DFT results

amorphous Ga-Zn mixed oxide with a molar Ga-to-Zn ratio of 5:1, Ga atom (neighbours O at 1.85, 1.86, 1.89, 1.94 and 2.25 Å; nearest metal Ga at 2.91 Å), defect-free, quenched sample 5; LAK ΔSCF on r2SCAN geometries (remark: not checked against measurements; a learned potential made the glass); Ga 2p core-level binding energy shift relative to the Ga average in the defect-free film 0.12 eV